Computed values

At the DFT-r2SCAN level, the Ru 3d core level of SrRu2O6 [P-31m] (reference: ruthenium, in space group 194) shows a binding energy from the valence band top of 281.73 eV, a binding energy shift of 1.73 eV and a screening part of the shift of 0.38 eV.

According to DFT-r2SCAN, the vanadium 2p core state in O4V2Zn [I4_1/a] (reference: vanadium, in space group 229) has a binding energy from the valence band top of 512.25 eV and a screening part of the shift of -0.27 eV.

According to DFT-r2SCAN, the copper 2p core state in beta-copper(II) pyrovanadate [C2/c] (reference: copper, in space group 225) (remark: Divalent Cu's line probably comes out about 2 eV too low, so even the shift's sign may be wrong) has a binding energy from the valence band top of 930.76 eV, a binding energy shift of -1.94 eV and a screening part of the shift of -1.18 eV.

At the DFT-r2SCAN level, the iron 2p core state in CsFe2S3 [Cmcm] (reference: LaFePO, in space group 129) shows a binding energy from the valence band top of 707.81 eV, a binding energy shift of 1.01 eV and a screening part of the shift of 0.50 eV.

According to DFT-r2SCAN, the copper 2p core state in CuSiO3 (copper metasilicate) [Pmma] (reference: copper, in space group 225) (remark: Divalent Cu's line probably comes out about 2 eV too low, so even the shift's sign may be wrong) has a binding energy from the valence band top of 930.92 eV, a binding energy shift of -1.78 eV and a screening part of the shift of -1.08 eV.